interstitial H in amorphous InGaZnO4 of low density (5.53 g/cm³); HISS (remark: a learned potential made the glass; not checked against measurements); standard deviation across samples of the (+1/-1) charge transition level, using the most stable site for each charge state (hydride only for charge -1): 0.09 eV